- w-aluminum nitride, Mo substituting for Al (Mo(Al)), net spin 3 μB at charge 0 and 4 μB at charge -1, in a metastable form at charge 0: DFT-HSE06 (remark: such energies were too low in their lab check) vertical emission energy if radiative (electron capture at charge 0) 0.59 eV, vertical photoionization energy (electron release from charge -1) 2.02 eV, vertical emission energy if radiative (hole capture at charge -1) 3.57 eV, vertical photoionization energy (hole release from charge 0) 5.00 eV